Simulation summary

- interstitial H in amorphous In-Ta-O with an In/Ta atomic ratio of 5/1, +1 charge, hydroxyl H on an O linked to In at 2.24, 2.30, 2.31 Å, next O at 2.11 Å from H: DFT (r2SCAN) (remark: a learned potential made the glass; this method's wavenumbers just missed their lab check) harmonic O-H stretch wavenumber 3686 cm-1, O-H bond length 0.968 Å, Bader charge of H 0.57 e
- H_i in a-In-Hf-Zn-O (In:Hf:Zn = 3:1:2), in charge state +1, bonded as H–O(Zn)(In)2 with O–Zn 2.08 Å and O–In 2.11, 2.15 Å, next O 2.13 Å from H: DFT (r2SCAN) (remark: a learned potential made the glass; this method's wavenumbers just missed their lab check) harmonic O-H stretch wavenumber 3670 cm-1, O-H bond length 0.969 Å, Bader charge of H 0.57 e
- interstitial H in amorphous In-Sn oxide (In:Sn = 5:1), charge -1, as a hydroxyl whose O is bonded to In at 2.12 Å, In at 2.14 Å, with the next O 1.63 Å from H: DFT (r2SCAN) (remark: a learned potential made the glass; this method's wavenumbers just missed their lab check) harmonic O-H stretch wavenumber 2829 cm-1, O-H bond length 1.011 Å, Bader charge of H 0.61 e